Rh in Fm-3m, under a constant hydrostatic tension of 2 GPa, in tension along [111], other stresses relaxed, stress and strain counted from the hydrostatic state / r²SCAN (remark: run without spin, though a magnetic state lies lower at the highest stress; past the first instability in r2SCAN) / separation of the neighboring rhodium atoms pulled apart most under tensile loading to 10% strain 2.863 Å / separation of the neighboring rhodium atoms pulled apart most under tensile loading to 12.5% strain 2.907 Å / separation of the neighboring rhodium atoms pulled apart most under tensile loading to 15% strain 2.951 Å / separation of the neighboring rhodium atoms pulled apart most under tensile loading to 17.5% strain 2.996 Å / separation of the neighboring rhodium atoms pulled apart most under tensile loading to 20% strain 3.042 Å / separation of the neighboring rhodium atoms pulled apart most under tensile loading to 22.5% strain 3.088 Å